Crystal, Symmetry, Case, Theory, Average volume per atom [Å³/atom]
Sr6Mn2Mo3O18, #1, -, PBE+U, 13.0
SbB3N4, Pmm2, -, PBE+D3(BJ), 13.1
MgPb, Pmma, +1% uniaxial strain along [010], GGA-PBE, 26.9
CdSnO3, R32, -, CHGNet 0.3.0 (machine-learned potential), 13.5